According to r2SCAN+rVV10, Cs3ICl2 in P-3m1 has an electron effective mass in the ab plane of 0.42 m₀ and an electron m* (∥ c) of 0.38 m₀.

According to r2SCAN, Sr2PbF6 in Immm has a conduction-band effective mass of 0.92 m₀.

According to r2SCAN, Ag2Ge4HfTi in P4mm has a g(EF) of 0.40 per eV per atom.

At the r2SCAN level, CaRh3Sb2 in C2/m shows a plasma frequency of 2.34 eV, a root mean square (RMS) electron velocity on the Fermi surface of 3.07 ×10⁵ m/s, a product of resistivity and mean free path of 29.0 ×10⁻¹⁶ Ω m², a lowest plasma frequency ωp of 1.29 eV, a maximum plasma frequency of 3.13 eV and a ρ × λ (best axis) of 16.4 ×10⁻¹⁶ Ω m².